Formula	Space group	System	Method	Remark	Result
GaAlTe5	No. 36	-	r2SCAN+rVV10	-	crystallographic density D_x 5.335 g cm⁻³; mean nearest-neighbour distance 2.669 Å; cell parameter a 4.172 Å; b-axis lattice constant 16.07 Å; lattice constant c 13.64 Å; mean nearest-neighbour (NN) distance of gallium for a coordination number of 4 2.660 Å
AlSc2Y	No. 99	-	LDA	-	N(E) within ~0.2 eV of E_F 1.246 states/eV per atom; ⟨v_F⟩ 1.969 10⁵ m/s
PtFeTi2Sb2	No. 122	(110) face, film thickness 8.5 Å	LDA+U	-	calculated E_g^dir 0.232 eV
Al3Ir	No. 194	-	MS2	-	N(E) within ~0.4 eV of E_F 0.227 states/eV per atom
Sn2CaS4	No. 40	neutral vacancy on the sulfur sublattice (V_S) (2-fold site), 28-atom supercell, elemental reference states	PBEsol	-	formation energy 0.65 eV
NbMo2	I4/mmm	(110) surface, 9.0 Å film	HISS	doubtful	workfunction 4.51 eV
La4N2O	No. 166	(11-20) face, film thickness 7.2 Å	PBEsol	-	N(E) within ~0.2 eV of E_F 0.732 states/eV per atom
Ca2Mg3Zn	P63/mmc	(10-10) surface, 15.9 Å film	LDA	doubtful: it includes the strain energy of another functional's geometry	surface energy γ 0.77 J m⁻²
alpha-cristobalite germanium dioxide	No. 92	tungsten dopant on a germanium site (W_Ge), sublattice concentration 1/8	vdW-DF-C09	-	total magnetic moment per cell 1.926 Bohr magnetons; maximum local spin moment 1.287 Bohr magnetons
HfCo2Si2	No. 139	sodium dopant on a hafnium site (Na_Hf), sublattice concentration 1/5	OFR2	-	N(E) within ~0.4 eV of E_F 0.495 states/eV per atom
CoUP2	No. 129	(100) face, film thickness 5.5 Å	r²SCAN	doubtful: the cell isn't fully relaxed	total magnetic moment per atom 0.90 μB per atom
HfTa5N6	P-3m1	neutral N interstitial, 48-atom cell, from the pure elements	TM	doubtful: it includes the strain energy of another functional's geometry	formation energy 3.36 eV
platinum silicide	-	(110) surface slab, approximately 8 Å thick, with Ge on the outermost Si sites	HSE06	-	calculated electronic band gap 0.00 eV
HfRh3Ge2	P63/mmc	-	PBEsol	-	ΔH_f -0.79 eV/atom
SnAl2Co8Mn4Si	No. 12	-	MACE-MPA-0 (machine-learned potential)	-	aggregate shear-wave velocity V_S 3.432 km/s; Debye temperature from elastic constants 497.9 K
Al4SrBaS4Se4	No. 21	-	r²SCAN	-	bulk modulus B_0 35 GPa
Al3AgP2Te2	No. 115	-	PET-OMat-S (machine-learned potential)	-	V/N 25.7 Å3/atom
Pd3Cu7	P-1	Zn substituting for Pd (next to 12 Cu), 1 in 9	HISS	-	N(E) within ~0.4 eV of E_F 0.203 states/eV per atom
Sn4HfSSe9	No. 8	freestanding sheet, 2 ML	rVV10	-	cleavage energy 0.41 J m⁻²
Sr2Ba2P2O	No. 139	(100) face, film thickness 4.8 Å	sX-LDA	-	electron affinity χ 1.69 eV
MoWS3Se	No. 12	freestanding sheet, 2 ML	LDA	-	electron effective mass 0.46 m₀
RhCrTi2	No. 123	neutral vacancy on the chromium sublattice (V_Cr), 32-atom supercell, elemental reference states	SevenNet-l3i5 (machine-learned potential)	-	formation energy 1.37 eV
Si4C	No. 141	germanium dopant on a silicon site (Ge_Si) (next to 2 C), sublattice concentration 1/40	r²SCAN	-	cell parameter a 3.527 Å; lattice constant c 25.45 Å; mean distance between the dopant and its 2 nearest neighbours 2.144 Å; lattice volume change on a per-atom basis 0.432 %
BiSn2Zn	No. 160	-	sX-LDA	-	N(E) within ~0.2 eV of E_F 0.386 states/eV per atom; ⟨v_F⟩ 9.330 10⁵ m/s
LiLuTe2	R-3m	(11-20) surface, 10.5 Å film	PET-OMAD-S (machine-learned potential)	-	surface energy γ 0.52 J m⁻²
PtPdY3La2	No. 2	-	vdW-DF-cx	doubtful: it includes the strain energy of another functional's geometry	ΔH_mix relative to La2Y3Pt2 (C2/m) and La2Y3Pd2 (C2/m) -0.823 meV per atom
Ga4B2As3Sb3	P3m1	-	vdW-DF-cx	doubtful: it includes the strain energy of another functional's geometry	ΔH_f 0.17 eV/atom
Zr5AgIn4	P4/mmm	Cd substituting for In (site 1 of 2), 1 in 16	SOGGA11	doubtful: it includes the strain energy of another functional's geometry	substitution energy E_sub 0.43 eV
SnY2CaN	No. 123	neutral tin interstitial (Sn_i), 30-atom supercell	r²SCAN	-	greatest distance moved by any host atom 1.274 Å
PtNb8	No. 139	-	r²SCAN	-	V/N 17.7 Å3/atom
Ga19Al2Cu3Ba6	No. 1	short dopant–dopant distance	r²SCAN	-	minimum Al–Al separation 2.670 Å
ordered Cd0.4Zn0.6Te	No. 8	neutral vacancy on the tellurium sublattice (V_Te) (site 4 of 5), 30-atom supercell	HSE06	-	avg. 1NN radial relaxation around the defect (+ outward, − inward) -0.073 Å; greatest distance moved by any host atom 1.140 Å